Relaxed structures from a DFT study of Zr substituting for Al at the Σ5 (310)[001] symmetric tilt grain boundary in CsCl-type RhAl

They can include metastable forms and reference structures, such as a clean host or a free molecule. Learned potentials proposed many of the starting structures, and made any amorphous part.

A periodic cell (Al77Rh78Zr), relaxed in r2SCAN with the first 24 atoms held:
156
Lattice="8.9356 0 0 0 9.419 0 0 0 25.4271" pbc="T T T"
Rh 0 4.357 0
Rh 2.979 4.357 0
Rh 5.957 4.357 0
Al 1.489 8.92 0
Al 4.468 8.92 0
Al 7.446 8.92 0
Rh 0 1.324 1.293
Rh 2.979 1.324 1.293
Rh 5.957 1.324 1.293
Al 1.489 6.071 1.302
Al 4.468 6.071 1.302
Al 7.446 6.071 1.302
Al 1.489 3.238 1.938
Al 4.468 3.238 1.938
Al 7.446 3.238 1.938
Al 1.489 3.238 23.49
Al 4.468 3.238 23.49
Al 7.446 3.238 23.49
Rh 0 1.324 24.134
Rh 2.979 1.324 24.134
Rh 5.957 1.324 24.134
Al 1.489 6.071 24.125
Al 4.468 6.071 24.125
Al 7.446 6.071 24.125
Rh 0 7.962 2.073
Rh 2.978 7.962 2.072
Rh 5.957 7.961 2.073
Al 1.489 0.445 3.051
Al 4.468 0.445 3.051
Al 7.446 0.445 3.051
Rh -0.001 5.103 3.051
Rh 2.978 5.103 3.05
Rh 5.957 5.104 3.053
Rh 0 2.35 4.014
Rh 2.978 2.35 4.013
Rh 5.957 2.352 4.011
Al 1.489 7.058 3.96
Al 4.468 7.059 3.962
Al 7.446 7.059 3.962
Al 1.489 4.203 4.936
Al 4.465 4.204 4.936
Al 7.448 4.204 4.936
Rh 0.001 8.933 4.946
Rh 2.978 8.933 4.945
Rh 5.957 8.935 4.946
Rh 0 6.111 5.846
Rh 2.978 6.111 5.846
Rh 5.957 6.112 5.847
Al 1.489 1.415 5.863
Al 4.466 1.415 5.86
Al 7.447 1.415 5.86
Rh 0.001 3.303 6.836
Rh 2.977 3.303 6.836
Rh 5.957 3.304 6.83
Al 1.489 7.996 6.827
Al 4.466 7.995 6.826
Al 7.447 7.995 6.826
Rh 2.979 0.48 7.743
Rh 5.957 0.478 7.738
Rh 8.934 0.48 7.742
Al 4.467 5.21 7.748
Al 7.446 5.21 7.748
Al 1.489 5.211 7.751
Al 1.489 2.358 8.723
Al 4.479 2.363 8.71
Al 7.434 2.363 8.709
Rh 2.979 7.06 8.677
Rh 5.957 7.057 8.678
Rh 8.934 7.06 8.677
Rh 2.98 4.309 9.635
Rh 5.957 4.3 9.635
Rh 8.934 4.309 9.635
Al 1.489 8.96 9.643
Al 4.479 8.968 9.633
Al 7.434 8.969 9.633
Rh 2.999 1.466 10.585
Rh 5.957 1.452 10.611
Rh 8.914 1.466 10.584
Al 4.486 6.145 10.756
Al 7.428 6.145 10.756
Al 1.488 6.174 10.768
Al 4.463 3.343 11.408
Al 7.449 3.343 11.408
Al 1.488 3.378 11.404
Rh 3.012 8.066 11.395
Rh 5.957 8.073 11.404
Rh 8.901 8.068 11.395
Zr 1.49 0.488 12.714
Al 4.525 0.483 12.715
Al 7.391 0.485 12.715
Rh 5.957 5.029 12.717
Rh 2.99 5.097 12.717
Rh 8.924 5.097 12.717
Al 4.466 3.343 14.024
Al 7.452 3.343 14.023
Al 1.491 3.378 14.027
Rh 3.014 8.066 14.032
Rh 5.96 8.072 14.022
Rh 8.904 8.066 14.031
Al 4.487 6.146 14.675
Al 7.43 6.146 14.675
Al 1.49 6.175 14.664
Rh 3.002 1.465 14.844
Rh 5.96 1.452 14.818
Rh 8.916 1.466 14.845
Rh -0.001 4.308 15.795
Rh 2.982 4.308 15.795
Rh 5.958 4.299 15.794
Al 1.491 8.959 15.784
Al 4.481 8.967 15.794
Al 7.437 8.967 15.794
Al 1.491 2.358 16.706
Al 4.48 2.363 16.72
Al 7.437 2.363 16.72
Rh 0 7.061 16.752
Rh 2.981 7.061 16.752
Rh 5.958 7.058 16.75
Rh 0 0.48 17.686
Rh 2.981 0.48 17.686
Rh 5.958 0.478 17.69
Al 1.49 5.212 17.678
Al 4.469 5.21 17.681
Al 7.447 5.21 17.681
Rh 0.002 3.303 18.592
Rh 2.979 3.303 18.592
Rh 5.958 3.304 18.598
Al 1.49 7.996 18.601
Al 4.467 7.995 18.602
Al 7.449 7.995 18.602
Al 1.49 1.415 19.565
Al 4.467 1.416 19.568
Al 7.448 1.416 19.568
Rh 0.001 6.111 19.582
Rh 2.978 6.111 19.582
Rh 5.957 6.112 19.581
Al 1.489 4.203 20.492
Al 4.467 4.204 20.492
Al 7.449 4.204 20.492
Rh 0.001 8.933 20.483
Rh 2.978 8.932 20.482
Rh 5.958 8.934 20.482
Rh 0 2.35 21.414
Rh 2.978 2.35 21.414
Rh 5.957 2.352 21.416
Al 1.489 7.057 21.467
Al 4.468 7.059 21.466
Al 7.447 7.059 21.466
Al 1.489 0.446 22.376
Al 4.468 0.446 22.376
Al 7.446 0.446 22.376
Rh 0 5.103 22.377
Rh 2.979 5.103 22.377
Rh 5.957 5.104 22.375
Rh 0 7.962 23.355
Rh 2.978 7.962 23.355
Rh 5.957 7.961 23.353

A periodic cell (Al77Rh78Zr), relaxed in r2SCAN with the first 24 atoms held:
156
Lattice="8.9356 0 0 0 9.419 0 0 0 25.4271" pbc="T T T"
Rh 0 4.357 0
Rh 2.979 4.357 0
Rh 5.957 4.357 0
Al 1.489 8.92 0
Al 4.468 8.92 0
Al 7.446 8.92 0
Rh 0 1.324 1.293
Rh 2.979 1.324 1.293
Rh 5.957 1.324 1.293
Al 1.489 6.071 1.302
Al 4.468 6.071 1.302
Al 7.446 6.071 1.302
Al 1.489 3.238 1.938
Al 4.468 3.238 1.938
Al 7.446 3.238 1.938
Al 1.489 3.238 23.49
Al 4.468 3.238 23.49
Al 7.446 3.238 23.49
Rh 0 1.324 24.134
Rh 2.979 1.324 24.134
Rh 5.957 1.324 24.134
Al 1.489 6.071 24.125
Al 4.468 6.071 24.125
Al 7.446 6.071 24.125
Rh 0 7.965 2.074
Rh 2.978 7.965 2.074
Rh 5.957 7.965 2.072
Al 1.489 0.453 3.052
Al 4.466 0.453 3.052
Al 7.448 0.453 3.052
Rh 0 5.112 3.055
Rh 2.978 5.111 3.054
Rh 5.957 5.112 3.055
Rh 0.001 2.365 4.013
Rh 2.977 2.365 4.013
Rh 5.957 2.366 4.012
Al 1.489 7.068 3.966
Al 4.466 7.069 3.963
Al 7.447 7.069 3.963
Al 1.488 4.222 4.946
Al 4.465 4.22 4.943
Al 7.448 4.22 4.943
Rh 0.001 8.95 4.946
Rh 2.976 8.95 4.946
Rh 5.956 8.952 4.94
Al 1.488 1.439 5.862
Al 4.465 1.441 5.857
Al 7.448 1.441 5.856
Rh -0.001 6.131 5.858
Rh 2.978 6.131 5.857
Rh 5.956 6.127 5.853
Rh 0 3.326 6.845
Rh 2.977 3.326 6.846
Rh 5.956 3.326 6.842
Al 1.488 8.016 6.836
Al 4.474 8.022 6.813
Al 7.439 8.022 6.813
Rh 2.979 0.509 7.736
Rh 5.956 0.51 7.729
Rh 8.933 0.509 7.736
Al 1.488 5.242 7.78
Al 4.465 5.231 7.763
Al 7.446 5.231 7.763
Al 1.488 2.39 8.733
Al 4.475 2.38 8.732
Al 7.436 2.38 8.732
Rh 3.002 7.11 8.686
Rh 5.956 7.088 8.677
Rh 8.909 7.11 8.687
Al 1.487 9.028 9.629
Al 4.496 9.016 9.61
Al 7.415 9.015 9.61
Rh 3 4.315 9.655
Rh 5.956 4.333 9.654
Rh 8.912 4.315 9.656
Rh 2.982 1.489 10.609
Rh 5.955 1.482 10.634
Rh 8.928 1.488 10.61
Al 4.508 6.193 10.814
Al 7.403 6.193 10.814
Zr 1.489 6.26 10.891
Al 1.487 3.311 11.43
Al 4.475 3.357 11.427
Al 7.435 3.357 11.428
Rh 5.955 8.138 11.406
Rh 3.045 8.22 11.42
Rh 8.865 8.219 11.422
Al 1.49 0.503 12.739
Al 4.498 0.525 12.754
Al 7.416 0.526 12.754
Rh 3.002 4.983 12.821
Rh 5.957 5.033 12.779
Rh 8.911 4.984 12.82
Al 1.491 3.287 14.047
Al 4.488 3.285 14.046
Al 7.43 3.285 14.047
Rh 2.984 8.042 14.001
Rh 5.96 8.048 14.015
Rh 8.934 8.042 14.002
Al 1.49 6.139 14.684
Al 4.472 6.145 14.698
Al 7.444 6.145 14.698
Rh 0 1.405 14.818
Rh 2.983 1.405 14.818
Rh 5.959 1.405 14.831
Rh 2.983 4.265 15.801
Rh 5.958 4.272 15.803
Rh 8.933 4.265 15.801
Al 1.492 8.922 15.769
Al 4.466 8.919 15.78
Al 7.452 8.919 15.78
Al 1.491 2.321 16.706
Al 4.466 2.321 16.712
Al 7.45 2.322 16.712
Rh 0.004 7.029 16.75
Rh 2.978 7.029 16.75
Rh 5.959 7.03 16.756
Rh 0.003 0.447 17.681
Rh 2.978 0.447 17.681
Rh 5.958 0.447 17.682
Al 1.49 5.178 17.679
Al 4.467 5.181 17.682
Al 7.449 5.181 17.682
Rh 0.002 3.276 18.59
Rh 2.979 3.276 18.59
Rh 5.958 3.277 18.589
Al 1.49 7.972 18.602
Al 4.468 7.973 18.603
Al 7.449 7.973 18.603
Al 1.49 1.394 19.564
Al 4.468 1.394 19.563
Al 7.447 1.394 19.563
Rh 0.001 6.091 19.581
Rh 2.978 6.091 19.581
Rh 5.957 6.091 19.581
Al 1.49 4.185 20.49
Al 4.468 4.185 20.489
Al 7.447 4.185 20.489
Rh 0.001 8.917 20.482
Rh 2.979 8.917 20.481
Rh 5.958 8.917 20.481
Rh 0 2.338 21.412
Rh 2.978 2.338 21.412
Rh 5.957 2.338 21.412
Al 1.489 7.047 21.465
Al 4.468 7.047 21.465
Al 7.447 7.047 21.465
Al 1.489 0.439 22.377
Al 4.468 0.439 22.377
Al 7.447 0.439 22.377
Rh 0 5.096 22.375
Rh 2.978 5.096 22.376
Rh 5.957 5.096 22.375
Rh 2.978 7.957 23.353
Rh 5.956 7.957 23.353
Rh 8.935 7.958 23.353

A periodic cell (Al77Rh78Zr), relaxed in r2SCAN with the first 24 atoms held:
156
Lattice="8.9356 0 0 0 9.419 0 0 0 25.4271" pbc="T T T"
Rh 0 4.357 0
Rh 2.979 4.357 0
Rh 5.957 4.357 0
Al 1.489 8.92 0
Al 4.468 8.92 0
Al 7.446 8.92 0
Rh 0 1.324 1.293
Rh 2.979 1.324 1.293
Rh 5.957 1.324 1.293
Al 1.489 6.071 1.302
Al 4.468 6.071 1.302
Al 7.446 6.071 1.302
Al 1.489 3.238 1.938
Al 4.468 3.238 1.938
Al 7.446 3.238 1.938
Al 1.489 3.238 23.49
Al 4.468 3.238 23.49
Al 7.446 3.238 23.49
Rh 0 1.324 24.134
Rh 2.979 1.324 24.134
Rh 5.957 1.324 24.134
Al 1.489 6.071 24.125
Al 4.468 6.071 24.125
Al 7.446 6.071 24.125
Rh 0.001 7.959 2.07
Rh 2.978 7.96 2.07
Rh 5.957 7.959 2.073
Al 1.489 0.442 3.049
Al 4.468 0.441 3.049
Al 7.446 0.441 3.048
Rh 0 5.1 3.052
Rh 2.978 5.1 3.052
Rh 5.957 5.102 3.052
Rh 0.001 2.348 4.014
Rh 2.977 2.348 4.014
Rh 5.957 2.349 4.006
Al 1.489 7.054 3.962
Al 4.466 7.054 3.96
Al 7.447 7.054 3.961
Al 1.489 4.2 4.943
Al 4.468 4.198 4.938
Al 7.446 4.198 4.938
Rh 2.978 8.928 4.941
Rh 5.957 8.928 4.946
Rh 8.935 8.928 4.942
Al 4.475 1.415 5.849
Al 7.438 1.415 5.849
Rh 5.956 6.105 5.846
Al 1.488 1.41 5.864
Rh 2.979 6.105 5.851
Rh 8.933 6.105 5.85
Rh 2.978 3.296 6.842
Rh 5.956 3.284 6.836
Rh 8.935 3.296 6.842
Al 1.489 7.986 6.823
Al 4.469 7.99 6.826
Al 7.444 7.99 6.827
Rh 3.008 0.495 7.723
Rh 5.956 0.473 7.747
Rh 8.904 0.495 7.724
Al 4.477 5.18 7.738
Al 7.435 5.18 7.738
Al 1.489 5.197 7.757
Al 4.468 2.346 8.749
Al 7.445 2.346 8.748
Al 1.488 2.375 8.748
Rh 3.012 7.018 8.685
Rh 5.956 7.045 8.676
Rh 8.901 7.017 8.685
Rh 5.957 4.294 9.628
Rh 2.984 4.297 9.652
Rh 8.929 4.297 9.652
Al 4.5 8.966 9.657
Al 7.412 8.966 9.657
Zr 1.488 8.948 9.751
Rh 5.956 1.461 10.65
Rh 3.019 1.493 10.713
Rh 8.893 1.492 10.712
Al 1.489 6.136 10.811
Al 4.497 6.139 10.753
Al 7.415 6.139 10.753
Al 1.488 3.368 11.429
Al 4.497 3.384 11.434
Al 7.415 3.383 11.434
Rh 5.955 8.074 11.423
Rh 3.07 8.017 11.505
Rh 8.842 8.017 11.505
Rh 2.98 5.067 12.742
Rh 5.957 5.086 12.747
Rh 8.933 5.069 12.742
Al 1.49 0.502 12.772
Al 4.49 0.515 12.757
Al 7.426 0.515 12.757
Al 1.491 3.358 14.039
Al 4.473 3.355 14.037
Al 7.446 3.355 14.037
Rh 5.96 8.1 14.022
Rh 0.017 8.108 14.055
Rh 2.967 8.109 14.054
Al 1.491 6.18 14.684
Al 4.467 6.189 14.675
Al 7.45 6.189 14.675
Rh 0.003 1.47 14.821
Rh 2.981 1.469 14.821
Rh 5.96 1.466 14.822
Rh 0 4.319 15.795
Rh 2.982 4.319 15.795
Rh 5.959 4.321 15.796
Al 1.492 8.988 15.818
Al 4.475 8.977 15.794
Al 7.444 8.977 15.794
Al 1.491 2.368 16.707
Al 4.47 2.368 16.706
Al 7.448 2.368 16.706
Rh 0.003 7.071 16.762
Rh 2.98 7.071 16.762
Rh 5.959 7.071 16.753
Rh 2.983 0.489 17.692
Rh 5.959 0.488 17.689
Rh 8.935 0.489 17.692
Al 1.491 5.219 17.682
Al 4.469 5.219 17.682
Al 7.448 5.219 17.682
Rh 0.002 3.31 18.59
Rh 2.98 3.31 18.59
Rh 5.959 3.31 18.59
Al 1.491 8.003 18.609
Al 4.47 8.003 18.605
Al 7.447 8.003 18.606
Al 1.49 1.423 19.567
Al 4.47 1.424 19.569
Al 7.446 1.424 19.568
Rh 0 6.117 19.586
Rh 2.979 6.117 19.586
Rh 5.958 6.117 19.583
Al 1.49 4.208 20.49
Al 4.468 4.208 20.49
Al 7.447 4.208 20.49
Rh 0 8.939 20.486
Rh 2.98 8.939 20.486
Rh 5.958 8.939 20.483
Rh 0 2.355 21.415
Rh 2.978 2.355 21.415
Rh 5.957 2.356 21.415
Al 1.49 7.062 21.469
Al 4.468 7.062 21.468
Al 7.446 7.062 21.467
Al 1.49 0.449 22.377
Al 4.468 0.449 22.377
Al 7.446 0.449 22.377
Rh 0 5.106 22.377
Rh 2.979 5.105 22.378
Rh 5.957 5.106 22.376
Rh 2.978 7.963 23.357
Rh 5.957 7.963 23.354
Rh 8.935 7.963 23.357

A periodic cell (Al77Rh78Zr), relaxed in r2SCAN with the first 24 atoms held:
156
Lattice="8.9356 0 0 0 9.419 0 0 0 25.4271" pbc="T T T"
Rh 0 4.357 0
Rh 2.979 4.357 0
Rh 5.957 4.357 0
Al 1.489 8.92 0
Al 4.468 8.92 0
Al 7.446 8.92 0
Rh 0 1.324 1.293
Rh 2.979 1.324 1.293
Rh 5.957 1.324 1.293
Al 1.489 6.071 1.302
Al 4.468 6.071 1.302
Al 7.446 6.071 1.302
Al 1.489 3.238 1.938
Al 4.468 3.238 1.938
Al 7.446 3.238 1.938
Al 1.489 3.238 23.49
Al 4.468 3.238 23.49
Al 7.446 3.238 23.49
Rh 0 1.324 24.134
Rh 2.979 1.324 24.134
Rh 5.957 1.324 24.134
Al 1.489 6.071 24.125
Al 4.468 6.071 24.125
Al 7.446 6.071 24.125
Rh 0 7.955 2.074
Rh 2.978 7.955 2.073
Rh 5.957 7.955 2.073
Al 1.489 0.434 3.048
Al 4.468 0.434 3.049
Al 7.446 0.434 3.049
Rh -0.001 5.092 3.051
Rh 2.978 5.092 3.051
Rh 5.957 5.092 3.05
Rh 0 2.332 4.012
Rh 2.978 2.332 4.012
Rh 5.957 2.333 4.013
Al 1.489 7.041 3.961
Al 4.468 7.042 3.961
Al 7.446 7.042 3.961
Al 1.489 4.178 4.937
Al 4.466 4.178 4.936
Al 7.447 4.178 4.936
Rh 0 8.91 4.944
Rh 2.977 8.91 4.944
Rh 5.957 8.912 4.945
Rh 0.001 6.083 5.847
Rh 2.977 6.083 5.846
Rh 5.956 6.082 5.844
Al 1.489 1.384 5.863
Al 4.465 1.386 5.861
Al 7.447 1.387 5.862
Rh 2.978 3.264 6.833
Rh 5.956 3.267 6.834
Rh 8.935 3.264 6.833
Al 1.488 7.963 6.826
Al 4.467 7.962 6.822
Al 7.445 7.962 6.822
Rh 2.981 0.434 7.746
Rh 5.956 0.441 7.742
Rh 8.931 0.434 7.746
Al 4.463 5.17 7.74
Al 7.449 5.17 7.74
Al 1.488 5.165 7.751
Al 1.488 2.305 8.716
Al 4.471 2.319 8.721
Al 7.44 2.319 8.722
Rh 2.977 7.015 8.677
Rh 5.955 7.013 8.671
Rh 8.934 7.016 8.677
Rh 2.977 4.258 9.636
Rh 5.956 4.273 9.627
Rh 8.935 4.257 9.636
Al 1.488 8.905 9.646
Al 4.487 8.895 9.631
Al 7.424 8.895 9.631
Rh 3.023 1.357 10.597
Rh 5.955 1.412 10.612
Rh 8.887 1.356 10.598
Al 1.488 6.138 10.756
Al 4.467 6.13 10.755
Al 7.445 6.13 10.755
Al 4.507 3.33 11.411
Al 7.403 3.329 11.412
Rh 2.99 8.035 11.412
Rh 5.955 8.049 11.418
Rh 8.92 8.035 11.413
Zr 1.487 3.171 11.632
Al 1.49 0.347 12.719
Al 4.464 0.494 12.703
Al 7.451 0.494 12.703
Rh 5.957 5.091 12.725
Rh 3.002 5.154 12.783
Rh 8.913 5.155 12.783
Al 4.455 3.411 14.025
Al 7.464 3.411 14.024
Rh 2.998 8.114 14.023
Rh 5.96 8.129 14.008
Rh 8.922 8.114 14.023
Al 1.492 3.503 14.238
Al 1.491 6.24 14.698
Al 4.492 6.217 14.695
Al 7.427 6.217 14.695
Rh 0.024 1.522 14.761
Rh 2.961 1.522 14.762
Rh 5.96 1.507 14.768
Rh 5.959 4.344 15.798
Al 1.492 9.012 15.767
Al 4.473 9.028 15.768
Al 7.447 9.028 15.768
Rh 3.014 4.374 15.858
Rh 8.905 4.374 15.858
Al 1.491 2.39 16.722
Al 4.472 2.386 16.683
Al 7.446 2.386 16.683
Rh 2.984 7.115 16.759
Rh 5.959 7.112 16.75
Rh 8.935 7.115 16.759
Rh 0.002 0.521 17.665
Rh 2.98 0.521 17.665
Rh 5.959 0.518 17.674
Al 1.491 5.26 17.705
Al 4.487 5.259 17.705
Al 7.431 5.258 17.705
Rh 2.984 3.333 18.596
Rh 5.959 3.33 18.588
Rh 8.934 3.333 18.597
Al 1.491 8.035 18.6
Al 4.47 8.036 18.601
Al 7.448 8.036 18.601
Al 1.49 1.446 19.561
Al 4.468 1.445 19.56
Al 7.448 1.444 19.56
Rh -0.001 6.144 19.589
Rh 2.981 6.144 19.589
Rh 5.958 6.146 19.59
Al 1.49 4.224 20.49
Al 4.47 4.224 20.491
Al 7.446 4.224 20.491
Rh 0.001 8.961 20.476
Rh 2.979 8.961 20.476
Rh 5.958 8.959 20.481
Rh 0 2.368 21.415
Rh 2.979 2.369 21.415
Rh 5.957 2.367 21.413
Al 1.49 7.078 21.469
Al 4.467 7.08 21.472
Al 7.448 7.08 21.472
Al 1.49 0.46 22.373
Al 4.467 0.459 22.373
Al 7.447 0.46 22.373
Rh 0 5.116 22.377
Rh 2.979 5.116 22.377
Rh 5.957 5.115 22.376
Rh 0 7.969 23.356
Rh 2.978 7.969 23.357
Rh 5.956 7.969 23.357

A slab (Al77Rh78Zr), relaxed in r2SCAN with the first 24 atoms held:
156
Lattice="8.9356 0 0 0 9.419 0 0 0 38.47" pbc="T T F"
Al 1.491 3.22 15.878
Al 4.47 3.22 15.878
Al 7.448 3.22 15.878
Rh 0.002 1.298 16.538
Rh 2.98 1.298 16.538
Rh 5.959 1.298 16.538
Al 1.491 6.065 16.52
Al 4.47 6.065 16.52
Al 7.448 6.065 16.52
Rh 0.002 4.334 17.822
Rh 2.98 4.334 17.822
Rh 5.959 4.334 17.822
Al 1.491 8.882 17.813
Al 4.47 8.882 17.813
Al 7.448 8.882 17.813
Rh 0.002 1.294 19.109
Rh 2.98 1.294 19.109
Rh 5.959 1.294 19.109
Al 1.491 6.041 19.126
Al 4.47 6.041 19.126
Al 7.448 6.041 19.126
Al 1.491 3.213 19.758
Al 4.47 3.213 19.758
Al 7.448 3.213 19.758
Al 1.492 3.24 6.515
Al 4.49 3.271 6.488
Al 7.428 3.27 6.487
Rh 3.028 1.443 7.306
Rh 5.959 1.432 7.32
Rh 8.889 1.443 7.306
Zr 1.491 8.79 7.88
Al 4.522 8.896 8.056
Al 7.396 8.897 8.056
Rh 2.986 4.275 8.206
Rh 5.96 4.28 8.206
Rh 8.933 4.274 8.205
Al 1.491 2.381 9.1
Al 4.486 2.404 9.118
Al 7.432 2.403 9.118
Rh 3.023 7.087 9.133
Rh 5.958 7.111 9.141
Rh 8.893 7.088 9.133
Rh 2.986 0.479 10.039
Rh 8.932 0.479 10.039
Al 1.49 5.229 9.997
Al 4.485 5.214 10.015
Al 7.433 5.215 10.015
Rh 5.958 0.498 10.074
Al 1.491 7.989 10.926
Rh 0.003 3.305 11.008
Rh 2.979 3.306 11.008
Rh 5.959 3.311 11.024
Al 4.485 7.995 10.952
Al 7.432 7.994 10.952
Al 1.491 1.403 11.914
Al 4.47 1.413 11.937
Al 7.447 1.413 11.937
Rh 0.004 6.099 11.977
Rh 2.978 6.099 11.977
Rh 5.959 6.099 11.99
Rh 0.002 8.926 12.847
Rh 2.98 8.926 12.847
Al 1.491 4.201 12.874
Al 4.465 4.205 12.881
Al 7.453 4.206 12.881
Rh 5.958 8.93 12.863
Rh 0.003 2.341 13.814
Rh 2.978 2.34 13.814
Rh 5.958 2.345 13.822
Al 1.491 7.051 13.833
Al 4.468 7.05 13.837
Al 7.449 7.05 13.837
Al 1.491 0.438 14.747
Al 4.467 0.438 14.751
Al 7.45 0.438 14.751
Rh 0.003 5.09 14.784
Rh 2.979 5.09 14.784
Rh 5.959 5.09 14.786
Rh 0.003 7.953 15.732
Rh 2.979 7.952 15.732
Rh 5.959 7.953 15.736
Rh 0 7.935 19.902
Rh 2.98 7.935 19.902
Rh 5.958 7.934 19.903
Al 1.491 0.421 20.874
Al 4.469 0.422 20.874
Al 7.448 0.421 20.874
Rh 0.001 5.08 20.887
Rh 2.98 5.08 20.887
Rh 5.958 5.079 20.887
Rh 0.001 2.323 21.837
Rh 2.98 2.323 21.837
Rh 5.958 2.323 21.838
Al 1.491 7.028 21.795
Al 4.469 7.028 21.795
Al 7.447 7.028 21.795
Al 1.491 4.175 22.772
Al 4.469 4.175 22.772
Al 7.448 4.175 22.772
Rh 0.002 8.909 22.781
Rh 2.98 8.909 22.781
Rh 5.959 8.91 22.781
Al 1.491 1.391 23.69
Al 4.469 1.391 23.691
Al 7.448 1.391 23.691
Rh 0.002 6.086 23.698
Rh 2.98 6.085 23.698
Rh 5.959 6.085 23.698
Al 1.491 7.977 24.649
Al 4.469 7.977 24.649
Al 7.448 7.977 24.649
Rh 0.002 3.262 24.662
Rh 2.98 3.262 24.662
Rh 5.959 3.262 24.662
Rh 0.001 0.46 25.596
Rh 2.98 0.46 25.596
Rh 5.958 0.46 25.596
Al 1.491 5.153 25.598
Al 4.469 5.153 25.598
Al 7.448 5.153 25.598
Rh 0.001 7.05 26.519
Rh 2.98 7.05 26.519
Rh 5.958 7.05 26.519
Al 1.491 2.331 26.576
Al 4.469 2.331 26.576
Al 7.448 2.331 26.576
Rh 0.001 4.205 27.452
Rh 2.98 4.205 27.452
Rh 5.958 4.205 27.452
Al 1.491 8.97 27.481
Al 4.469 8.97 27.481
Al 7.448 8.97 27.481
Al 1.49 6.105 28.411
Al 4.469 6.105 28.411
Al 7.447 6.105 28.411
Rh 0.002 1.449 28.512
Rh 2.98 1.449 28.512
Rh 5.959 1.449 28.513
Rh 0.001 8.02 29.275
Rh 2.98 8.02 29.275
Rh 5.958 8.02 29.275
Al 1.49 3.329 29.484
Al 4.469 3.329 29.484
Al 7.447 3.329 29.484
Rh 0.001 5.223 30.193
Rh 2.979 5.223 30.193
Rh 5.958 5.223 30.193
Al 1.491 0.413 30.344
Al 4.469 0.413 30.344
Al 7.448 0.413 30.344
Al 1.49 6.962 31.218
Al 4.469 6.962 31.218
Al 7.447 6.962 31.218
Rh 0.002 8.768 31.982
Rh 2.98 8.768 31.982
Rh 5.958 8.768 31.982
